Simulation summary

intermetallic Y$_{2}$MnNiCo$_{2}$ [No. 51], 1 + 1 superlattice | DFT (PBEsol) | total magnetic moment per atom 0.46 μB/atom